the elementary step SiH(CH3)3* → Si(CH3)3* + H* on CH3-covered Ru(0001) with 5.9 preadsorbed CH3 per nm² (surface cell area 1.02 nm²) was studied in RPBE//rev-vdW-DF2 (remark: the clean surface's value is doubtful), where its ΔE_a,app (covered − clean), with gas-phase reference states equals 0.81 eV. Within r2SCAN+rVV10//rev-vdW-DF2, the reaction MoH2Cp2* → MoH2(Cp)* + (Cp)* on Mo(110) precovered with 1.7 (Cp) per nm² (surface cell area 1.75 nm²) (remark: the same calculation in rev-vdW-DF2 missed its lab check on clean surfaces' barriers; the clean surface was searched harder than the layer) is found to have a ΔE_a,app (covered − clean), with gas-phase reference states of 0.44 eV. Within r2SCAN+rVV10//rev-vdW-DF2, the reaction RhCp(CO)2* → Rh(CO)2* + (Cp)* on Rh(111) precovered with 5.7 CO per nm² (surface cell area 1.57 nm²) (remark: the same calculation in rev-vdW-DF2 missed its lab check on clean surfaces' barriers; DFT didn't follow the whole path; the slab's lower magnetic state isn't used; the clean surface's value is doubtful) is found to have a ΔE_a,app (covered − clean), with gas-phase reference states of 0.00 eV.